First-principles data

compound & symmetry & case & method & remark & result \\
\hline
Ru(0001)-(2×2) with 0.25 ML of O in hcp sites & - & surface Ru atom (bonded to 9 Ru, and to I of the adsorbate; 1.2 Å below the adsorbate-free surface's top heavy atom; one of 3 alike) beside reacted SiH2I2 (split into HISi (on O and Ru), H (on Ru) and I (on Ru)), 0.99 nm⁻² coverage & r2SCAN+rVV10 & other products may be lower & shortest bond length Ru-Ru 2.58 Å; longest bond length Ru-Ru 2.74 Å; bond length Ru-I (to the adsorbate) 2.76 Å \\
S at the Σ13 (510)[001] symmetric tilt grain boundary in bcc Mo & - & interstitial, 1.32 solute atoms per nm² & DFT-r2SCAN & - & shortest S-Mo distance 2.41 Å; Bader charge of the S solute -1.33 e; expansion normal to the boundary, relative to the clean one 0.13 Å \\
low-density a-InGaZnO$_4$ model with ρ = 5.24 g·cm⁻³ & - & O atom (bonded to 2 In, 1 Ga and 1 Zn; 2.84 Å from the defect) at an O vacancy holding two H (charge 0; as two H on metals; the missing O was bonded to 2 Ga and 1 Zn; nearest metals Ga at 1.9 Å, Zn at 2.1 Å, Ga at 2.2 Å, In at 3.4 Å and Ga at 3.7 Å) & DFT-r2SCAN & such values missed their lab check; a learned potential made the glass & quadrupole coupling C_Q of ¹⁷O -1.87 MHz; field-gradient asymmetry η 0.14 \\
gaseous germanium tetraiodide (GeI4) & - & I atom (bonded to Ge; one of 4 alike), isolated gas-phase molecule & PBEsol ΔSCF on r2SCAN+rVV10 geometries & - & core-level I 3d5/2 binding energy (from the vacuum level, calibrated to one measured line) 626.42 eV; core-level I 3d5/2 binding-energy shift (relative to I bonded to H in gaseous HI) -1.14 eV \\
ionizing collision of an electron with a free WCl$_2$Br$_2$ molecule producing WCl$_2$Br + Br⁺ + 2e & - & - & B2GP-PLYP-D3(BJ)//ωB97X-D3(BJ) & not checked against measurements & thermochemical threshold energy at 0 K 15.07 eV \\
ordered In$_{0.125}$Al$_{0.875}$N & #8 & As atom occupying a N lattice site, ordered-alloy cell, site 2a, Al coordination number 4, mean interatomic distance to these Al atoms 1.94 Å & DFT-HSE06 & the host's gap may be too narrow & transition level above valence band (+2/+1) 0.55 eV; transition level below conduction band (+2/+1) 4.00 eV; transition level above valence band (+1/0) 1.09 eV; transition level below conduction band (+1/0) 3.46 eV \\
Cu5Sn2Te7 & C2 & r2SCAN structure, axes b < c < a & DFT-PBEsol & without dispersion, so weakly bound layers or chains may lie too far apart & product ρλ of resistivity and mean free path (constant mean free path, from the conductivity's mean over directions) 43.0 ×10⁻¹⁶ Ω m² \\
dissociation of adsorbed SiHN(CH$_3$)$_2$ into SiN(CH$_3$)$_2$* and H* on Si-terminated t-WSi$_2$(112) (tetragonal) & - & - & rev-vdW-DF2 & the barrier may be too low, as DFT didn't follow the whole path & Si-H distance in the transition state (breaking bond) 2.15 Å; magnitude of the transition state's imaginary frequency (rigid slab) 76 cm-1; net Bader charge on the adsorbate in the transition state -0.42 e; zero-point correction to the forward barrier -0.05 eV \\
gas-phase dissociative ionization e⁻ + AlH(vinyl) → AlH + C2H3⁺ + 2 e⁻ & - & - & ωB97M-V//ωB97X-D3(BJ) & not checked against measurements & thermochemical threshold energy at 0 K 10.65 eV \\
180° DW on (100) in o-Hf$_{0.5}$Zr$_{0.5}$O$_2$ (Pca21) & - & with the tetragonal pattern kept and the polar layers shifted by half a cell, cations ordered in planes that alternate along c, at -3% biaxial strain across the polar axis & DFT-r2SCAN & not checked against measurements & wall energy 533.6 mJ/m²; barrier for the whole wall to move one step (with oxygen staying in its cation tetrahedron) 6.4 mJ/m²; change in polarization across the wall (with oxygen staying in its cation tetrahedron) 124.7 μC/cm² \\
dissociation of adsorbed SiBr$_3$Cl into SiBr$_3$* and Cl* on Si-terminated t-MoSi$_2$(112) (tetragonal) & - & - & harmonic transition-state theory on RPBE//rev-vdW-DF2 & the reactant is unbound in this method, so this means little & log10 of the forward rate constant in s⁻¹ (200 °C) 6.2; log10 of the forward rate constant in s⁻¹ (300 °C) 7.5; log10 of the forward rate constant in s⁻¹ (400 °C) 8.4 \\
vacancy-compensated Ga-doped Pca2₁ ZrO$_2$, Ga on 6.25% of cation sites and vacancies on 1.56% of O sites & - & film orientation (001), biaxial strain -3%, alloy model: one Zr$_{30}$Ga$_2$O$_{63}$ SQS, domain state: single, tensor axes: 1 = long axis, 3 = P direction from the fluorite reference & DFT-r2SCAN & not checked against measurements & piezoelectric constant e31 0.14 C/m²; piezoelectric constant e32 -2.15 C/m²; piezoelectric constant e15 0.12 C/m²; piezoelectric constant e24 1.10 C/m² \\